First-principles data

| Crystal | Case | Theory | Remark | Result |
|---|---|---|---|---|
| outward migration of oxygen at Ta(110) | O areal density 1.6 nm⁻², from the energetically preferred site 2.15–4.3 Å below the surface to that in the top 2.15 Å | BEEF-vdW + harmonic transition-state theory on rescaled rev-vdW-DF2 geometries and vibrations | - | decadic logarithm of the 200 °C rate coefficient in s⁻¹ -1.9; decadic logarithm of the 300 °C rate coefficient in s⁻¹ 0.7; decadic logarithm of the 400 °C rate coefficient in s⁻¹ 2.5 |
| gas-phase dissociation BMe2(NMe2) → BMe2 + NMe2 | - | B2GP-PLYP-D3(BJ)//ωB97X-D3(BJ) | not checked against measurements | dissociation energy at 0 K 5.23 eV |